At the RPBE//r2SCAN+rVV10 level, the reaction O-Ru(EtCp)* + O3 → O-Ru(EtCpO3)* (oxidant's insertion; following O-H* + Ru(EtCp)(dmpd) → O-Ru(EtCp)* + Hdmpd; the grafted Ru is bonded to one O and one OH of the surface; dmpd = 2,4-dimethylpentadienyl) on α-cristobalite SiO<sub>2</sub>(101) with single silanols (one OH per surface Si) at 4.9 per nm² (surface cell area 1.63 nm²) (remark: not checked against measurements; a spin crossing wasn't calculated; its electronic state is in doubt; one determinant describes ozone poorly; the surface has already gained unpaired spins) shows an energy barrier from a local minimum to a saddle point, largest along the path of 0.98 eV.